First-principles data

amorphous Ga₂O₃ (a-Ga₂O₃), Ga atom (bonded to 4 O and 1 H; to 5 O without the defect; 1.64 Å from the defect) at an O vacancy holding one H (charge -1; as H on metal; the missing O was bonded to 3 Ga; nearest metals Ga at 1.6 Å, Ga at 1.9 Å, Ga at 2.4 Å, Ga at 3.2 Å and Ga at 3.5 Å) by LAK on r2SCAN geometries (remark: such values missed their lab check; a learned potential made the glass; metals trap two of the electrons, and in HSE06 such forms are almost never as stable as charge +1) -> quadrupole coupling C_Q of ⁷¹Ga 16.2 MHz
single Ru adatom on the W_0.75Zr_0.25 top layer of W(110) by DFT-PBEsol (remark: not checked against measurements; the added element's arrangement is assumed) -> hopping diffusion barrier in the easiest direction 1.813 eV
gas-phase oxidative addition Ru(C2H5)Cp(CO) + SiH2Cl2 → Ru(SiH2Cl)(C2H5)CpCl(CO) by transition-state theory with Eckart tunneling on PBE0-D3(BJ)//ωB97X-D3(BJ) (remark: the same calculation in ωB97M-V missed its lab check on rates; part of the path wasn't followed, so the barrier may be higher; may be far slower at low pressure) -> log10 of the rate constant in cm³ molecule⁻¹ s⁻¹ (100 °C, high-pressure limit) -17.4, log10 of the rate constant in cm³ molecule⁻¹ s⁻¹ (200 °C, high-pressure limit) -17.0, log10 of the rate constant in cm³ molecule⁻¹ s⁻¹ (300 °C, high-pressure limit) -16.8, log10 of the rate constant in cm³ molecule⁻¹ s⁻¹ (400 °C, high-pressure limit) -16.5
bare ZrN(100), etch step Cl2(g) → 2 Cl (each on 1 Zr) (Cl2 breaking its Cl-Cl bond), 1.36 nm² cell by r2SCAN+rVV10 (remark: its electronic state is in doubt) -> zero-point correction to the reaction energy (from the separated reactants to the product) 0.03 eV
cassiterite (tin dioxide), O vacancy defect neighboring a substitutional Sb impurity at the Sn site, q = +1 by DFT-r2SCAN (remark: the vacancy's electrons may be shared out unevenly) -> Bader charge of O (one atom 2.2 Å from the defect's centre) -1.26 e, Bader charge of O (mean over 2 atoms 2.4 Å from the defect's centre) -1.28 e, Bader charge of O (one atom 2.5 Å from the defect's centre) -1.28 e, Bader charge of Sn (one atom 2.6 Å from the defect's centre) 2.42 e, Bader charge of Sn (one atom 2.9 Å from the defect's centre) 2.43 e, Bader charge of O (mean over 3 atoms 3.0 Å from the defect's centre) -1.27 e
aluminum nitride (space group P6₃mc), wurtzite phase, (112̄0) biaxial tension, equal in-plane strains, zero stress normal to the plane by DFT-r2SCAN -> distance between the Al-N neighbours that the load stretches most (at 0% biaxial strain) 1.887 Å, distance between the Al-N neighbours that the load stretches most (at 0.8% biaxial strain) 1.896 Å, distance between the Al-N neighbours that the load stretches most (at 2% biaxial strain) 1.911 Å, distance between the Al-N neighbours that the load stretches most (at 4% biaxial strain) 1.940 Å, distance between the Al-N neighbours that the load stretches most (at 6% biaxial strain) 1.971 Å, distance between the Al-N neighbours that the load stretches most (at 8% biaxial strain) 2.006 Å
amorphous In-Ga-Zn oxide (In:Ga:Zn = 5:1:6), Zn atom (bonded to 4 O at 1.91 to 2.09 Å), defect-free, quenched sample 4 by r2SCAN with semicore states (remark: such values missed their lab check; a learned potential made the glass) -> quadrupole coupling C_Q of ⁶⁷Zn 21.3 MHz
electron-induced loss of a singly charged bromine cation from gas-phase CClBrI₂ leaving neutral CClI₂ and 2 free electrons by PBE0-D3(BJ)//ωB97X-D3(BJ) -> thermochemical threshold energy at 0 K 13.85 eV
a 4-atom Cu cluster on Mo(110), with half a layer of O in threefold hollows (2×1), unreacted with the surface by r2SCAN+rVV10 (remark: this method missed its lab check; a larger cell may hold a lower, longer shape) -> energy of the heaped or upright form less the flat-lying form 0.62 eV
electron-induced loss of a singly charged hydrogen cation from gas-phase SnHI₃ leaving neutral SnI₃ and 2 free electrons by B2GP-PLYP-D3(BJ)//ωB97X-D3(BJ) (remark: not checked against measurements) -> thermochemical threshold energy at 0 K 16.11 eV
breaking of the Si–H bond in SiF₃-H by aqueous OH⁻, 3 additional explicit H₂O, etchant at 1 mol L⁻¹, associative reaction path by r2SCAN-D4/SMD//B3LYP-D4 (remark: this method missed its lab check; the change with temperature is unreliable) -> log10 of the Eyring rate per bond in s⁻¹ (80 °C, 1 mol/L of etchant) 1.0
aqueous Si(OSiH₃)₂Cl-OSiH₃ + H₃PO₄ reaction (Si–O cleavage, SiO₂ cluster model), 3 additional explicit H₂O, etchant at 1 mol L⁻¹, associative reaction path by r2SCAN-D4/SMD//B3LYP-D4 (remark: this method missed its lab check) -> Gibbs energy of the reactant complex relative to the separated reactants (25 °C) 33.4 kJ/mol, Gibbs energy of the first transition state relative to the separated reactants (Si-O forms, 25 °C) 53.3 kJ/mol, Gibbs energy of the intermediate relative to the separated reactants (adduct, 25 °C) 42.0 kJ/mol, Gibbs energy of the second transition state relative to the separated reactants (Si-O breaks and H transfer, 25 °C) 68.9 kJ/mol, Gibbs energy of the product complex relative to the separated reactants (25 °C) 39.1 kJ/mol